Computed values

Calculations on MgAgAs-type TiPtGe (+3% biaxial strain in the (110) plane, other dimensions held) with optB86b-vdW yield an E_strained − E_unstrained of 33.05 meV atom⁻¹ and an average in-plane stress (σxx + σyy)/2 (tensile > 0) of 9.301 GPa.
With HSE12s, we obtain for Ba2CaRuSe6 (space group I4/m) a highest spin moment of any atom of 0.000 μ_B.
With rev-vdW-DF2, we obtain for ZrSSe (space group P3m1) (+3% biaxial strain in the (0001) plane) a mean atomic volume of 25 Å^3/atom.
Calculations on Sc2CoGa (space group P4/mmm) with DFT (PBEsol) yield a mean atomic volume of 16 Å^3/atom.
With DFT (r2SCAN), we obtain for Ta3Nb5Au2 (space group Amm2) a lowest Γ-point phonon frequency excluding acoustic modes (imaginary reported as negative) of 41.57 cm-1.
With PET-OMAD-S (machine-learned potential), we obtain for TaWTiC3 (space group R3) a mean atomic volume of 11 Å^3/atom.
With EAM (force field), we obtain for FeCo5 (space group P-62m) a mean atomic volume of 11 Å^3/atom.
Calculations on FrRb2Ag3P2 (space group R-3m) with hybrid DFT (HSE06) yield a calculated electronic band gap of 2.0 eV.
Calculations on Rb2PdAsP (space group P21/m) with DFT (PBEsol) (remark: doubtful) yield an εs of 12.
With DFT (PBEsol), we obtain for Cr3MnSn2 (space group P4mm) a DOS within ~0.2 eV of EF of 1.016 states/eV per atom, a modulus of rigidity (Hill average) of 83.79 GPa, a Young's modulus E in the Hill approximation of 219.9 GPa, a single-crystal elastic constant C11 of 301.7 GPa, a single-crystal elastic constant C12 of 124.2 GPa and a single-crystal elastic constant C13 of 160.3 GPa.
With r²SCAN+SOC, we obtain for TiNb2V2N5 (space group P3m1) a DOS within ~0.2 eV of EF of 0.301 states/eV per atom.
With hybrid DFT (HSE06), we obtain for Y2CoCuC (space group P4/mmm) a DOS within ~0.2 eV of EF of 0.291 states/eV per atom.